DFT results

formula & symmetry & case & theory & remark & result \\
\hline
Cs2CaCdI6 & - & thin film exposing the (10-10) face, thickness ~7 Å, Cl replacing the outermost I atoms & HSE06 & - & theoretical smallest valence-to-conduction band gap at the same k-point 3.979 eV \\
MoPd3Rh5 & Imm2 & - & rev-vdW-DF2 & doubtful: it includes the strain energy of another functional's geometry & energy relative to the composition-weighted average of MoPd8 and MoRh8 in their I4/mmm forms 40.01 meV/atom \\
LaZnPS & R-3m & (11-20) surface, 8.6 Å film & MACE-MPA-0 (machine-learned potential) & - & surface energy σ 0.59 J/m² \\
MgPt4PdSb & P4/mmm & V_Mg (q = 0) defect, 28 atoms per supercell, pure elements as reference & MS-PBEl & doubtful: it includes the strain energy of another functional's geometry & ΔEf 3.93 eV \\
D024 TiPd3 & P6_3/mmc & Sr_Ti defect (site 2 of 2), 1/12 substitution & r²SCAN & - & electronic DOS in a window of about ±0.4 eV centered on the Fermi energy 0.255 states/eV per atom \\
FeCoPtNi & R3m & - & PBEsol & - & length of lattice vector a 2.603 Å; lattice parameter c 24.77 Å; theoretical density 12.63 g/cc; average nearest-neighbour interatomic distance 2.486 Å; shortest interatomic distance 2.429 Å \\
InN & F-43m & Ni substituting for In, 12.5% Ni & BEEF-vdW & doubtful: the moment doesn't fit the electron count, so bands are partly filled on this k-mesh & total spin magnetic moment of the cell 2.749 μ_B; maximum local spin moment 1.564 μ_B \\
Sr2Pd4SnSb3 & P-4m2 & neutral O interstitial, 30-atom cell, from the pure elements & HSE06 & doubtful: it includes the strain energy of another functional's geometry & ΔEf -1.74 eV \\
NbPd4 & I4/m & (100) surface, 12.5 Å film & PBEsol & - & workfunction 4.55 eV \\
TaV3Co2 & Fmm2 & - & HSE06 & - & ΔEf 0.11 eV/atom \\
Rb2FeI4 & P2_1 & V_I (q = 0) defect (site 3 of 4), 28 atoms per supercell, pure elements as reference & r²SCAN & - & ΔEf 2.50 eV \\
calcium nitride bromide (Ca2NBr) & R-3m & (11-20) slab, 7.3 Å thick layer & r²SCAN & - & theoretical VBM–CBM gap 1.55 eV \\
strontium orthostannate (Sr2SnO4) & Cmce & Nb_Sn defect, 1/4 substitution & r²SCAN & - & length of lattice vector a 5.721 Å; b-axis length 12.50 Å; lattice parameter c 5.832 Å; average distance from the dopant site to its 6 nearest neighbors 2.052 Å; atomic volume change ΔΩ/Ω0 0.235 % \\
MgGa2HfO6 & R3 & - & r²SCAN & - & ΔEf -2.78 eV/atom \\
SrCu3Si2 & P6_3/mmc & Ge_Si defect, 1/12 substitution & r²SCAN & - & ΔE_sub -0.03 eV \\
BaSi7P10 & P1 & Se substituting for P (site 3 of 10), 1 in 20 & SOGGA & doubtful: it includes the strain energy of another functional's geometry & ΔE_sub 0.29 eV \\